Simulation summary

When a Ga atom (bonded to 4 O; 3.30 Å from the defect) at an O vacancy (charge +2; the missing O was bonded to 1 In, 1 Ga and 1 Zn; nearest metals In at 1.9 Å, Zn at 2.0 Å, Ga at 2.5 Å, Ga at 3.1 Å and Ga at 3.3 Å) in amorphous InGaZnO4 quenched at 270 K/ps is calculated with LAK on r2SCAN geometries (remark: such values missed their lab check; a learned potential made the glass), the quadrupole coupling C_Q of ⁷¹Ga is 26.5 MHz.